Formula	System	Functional	Remark	Result
pristine (101) facet of anatase TiO$_2$	surface Ti atom (bonded to 5 O, and to F of the adsorbate; 0.8 Å below the adsorbate-free surface's top heavy atom) beside reacted SiF4 (split into F3Si (on O and Ti) and F (on Ti)), 0.86 nm⁻² coverage	r2SCAN on r2SCAN+rVV10 geometries	other products may be lower	Bader charge of Ti (ground state) 2.29 e; Bader charge of Ti (with the core hole, counting its charge) 2.09 e
monoclinic ZrO$_2$	F replacing O paired with Ti replacing Zr, charge +1, on the O site with 3 Zr at 2.05 to 2.16 Å, atom: Ti with 6 O at 1.88 to 2.29 Å and 1 F at 2.14 Å, part of the defect	r2SCAN meta-GGA	-	Bader charge of Ti (ground state) 2.32 e
pristine TiN (100) facet	surface Ti atom (bonded to 5 N, and to Cl of the adsorbate; 0.1 Å above the adsorbate-free surface's top heavy atom) beside the adsorbed product of the step BCl3 → BCl2* + Cl*, 0.86 nm⁻² coverage	r2SCAN on r2SCAN+rVV10 geometries	the product may have lower forms	Bader charge of Ti (ground state) 1.93 e; Bader charge of Ti (with the core hole, counting its charge) 1.55 e
interstitial Ti in amorphous Si$_3$N$_4$	charge state +1, ground-state site in each structural model, averaged over models	r2SCAN meta-GGA	a learned potential made the glass; the guest binds to a flaw of the glass in some cells	Bader charge of Ti 1.76 e; net spin moment 1 μB
pristine AlN (10$\bar{1}$0) facet	Ti atom (in Cl3Ti; bonded to 3 Cl, and to 2 N of the surface) of the adsorbed product of the step TiCl4 → TiCl3* + Cl*, 1.08 nm⁻² coverage	r2SCAN on r2SCAN+rVV10 geometries	the product may have lower forms; less sure, as electrons probably drifted into a level that the hole pulls down	Bader charge of Ti (with the core hole, counting its charge) 1.70 e; adsorbate's gain of Bader electrons with the core hole (which overstates the charge transfer) 0.80
clean (0001) surface of titanium	surface Ti atom (bonded to 9 Ti, and to 2 O of the adsorbate; 0.2 Å above the adsorbate-free surface's top heavy atom; one of 2 alike) beside reacted RuO4 (split into ORu (on Ti) and 3 × O (on Ti)), 0.84 nm⁻² coverage	r2SCAN on r2SCAN+rVV10 geometries	other products may be lower	Bader charge of Ti (ground state) 0.93 e; Bader charge of Ti (with the core hole, counting its charge) 0.40 e; range of the initial-state Ti 2p3/2 shifts over the like atoms (highest less lowest) 0.08 eV
chlorinated α-Al$_2$O$_3$(0001) (5.1 terminal Cl/nm², 5.1 bridging OH/nm²)	Ti atom (in C9H21O3Ti; bonded to 3 O, and to 3 O of the surface) of the adsorbed product of the step O-H* + Ti(OiPr)4 → O-Ti(OiPr)3* + iPrOH, 0.73 nm⁻² coverage	r2SCAN on r2SCAN+rVV10 geometries	the product may have lower forms	Bader charge of Ti (ground state) 2.24 e
interstitial Ti in amorphous La$_2$O$_3$	net charge +4, mean of the cells	r2SCAN meta-GGA	a learned potential made the glass; a saddle is unconfirmed	Bader charge of Ti (at the transition state of migration) 2.17 e; net spin moment (at the transition state of migration) 0.0 μB; distance from Ti to its nearest atom (at the transition state of migration) 1.78 Å; strain energy of the glass (at the transition state of migration) 12.56 eV
amorphous SiO2 with 4.1 OH per nm²	Ti atom (in Br2Ti; bonded to 2 Br, and to 2 O of the surface) of the adsorbed product of the step O-H* + O-TiBr3* → (O)2TiBr2* + HBr (earlier: TiBr4 binds at O-H and loses Br as HBr), coverage 0.69 per nm²	r2SCAN on r2SCAN+rVV10 geometries	one small patch, and a learned potential made the glass; the surface is metastable, as it has a lower form; the product may have lower forms	Bader charge of Ti (ground state) 2.09 e; Bader charge of Ti (with the core hole, counting its charge) 1.83 e; adsorbate's gain of Bader electrons with the core hole (which overstates the charge transfer) 0.53
clean (001)-oriented C54 TiSi$_2$ surface	surface Ti atom (bonded to 8 Si, and to Cl and W of the adsorbate; level with the adsorbate-free surface's top heavy atom; one of 2 alike) beside reacted WCl6 (split into Cl3W (on Si and Ti) and 3 × Cl (on Ti)), 0.64 nm⁻² coverage	r2SCAN on r2SCAN+rVV10 geometries	the thin slab distorts; the surface is metastable, as it has a lower form; other products may be lower	Bader charge of Ti (ground state) 1.35 e; Bader charge of Ti (with the core hole, counting its charge) 0.94 e; range of the initial-state Ti 2p3/2 shifts over the like atoms (highest less lowest) 0.07 eV
fluorinated (001) surface of monoclinic HfO$_2$ with a bridging F coverage of 7.6 nm⁻²	Ti atom (bonded to 4 Cl, and to O of the surface) of intact adsorbed TiCl4, 0.95 nm⁻² coverage	r2SCAN on r2SCAN+rVV10 geometries	one of several forms of this termination; the surface is metastable, as it has a lower form; less sure, as electrons probably drifted into a level that the hole pulls down	Bader charge of Ti (with the core hole, counting its charge) 1.83 e; adsorbate's gain of Bader electrons with the core hole (which overstates the charge transfer) 0.37
pristine GaAs (110) facet	Ti atom (in C6H18N3Ti; bonded to 3 N, and to As of the surface) of the adsorbed product of the step Ti(NMe2)4 → Ti(NMe2)3* + NMe2*, 0.74 nm⁻² coverage	r2SCAN on r2SCAN+rVV10 geometries	the product may have lower forms; less sure, as electrons probably drifted into a level that the hole pulls down	Bader charge of Ti (with the core hole, counting its charge) 1.53 e; adsorbate's gain of Bader electrons with the core hole (which overstates the charge transfer) 0.66